First-principles data

When As substituting for P (As_{P}) in calcium cobalt phosphide CaCo₂P₂ (space group P3₂21, no. 154) (16.7% As-doped) is calculated with evGW@r2SCAN (remark: doubtful), the calculated widest gap near the Fermi level is 0.540 eV and the calculated gap between filled and empty levels is 0.540 eV.

We ran r2SCAN on intermetallic YSc₈ (space group I4/mmm, no. 139) and found that its volume is 25.9 Å³ per atom.